amorphous phase of In-Ga-Zn-O with 2:1:2 cation stoichiometry, O atom (bonded to 3 In and 1 Zn; 3.33 Å from the defect) at an O vacancy (charge 0; the missing O was bonded to 1 In, 1 Ga and 2 Zn; nearest metals Zn at 1.5 Å, Ga at 1.7 Å, In at 1.9 Å, Zn at 2.6 Å and Zn at 3.6 Å) / HSE06 on r2SCAN geometries (remark: such values missed their lab check; a learned potential made the glass) / nuclear quadrupole coupling constant C_Q of ¹⁷O -1.21 MHz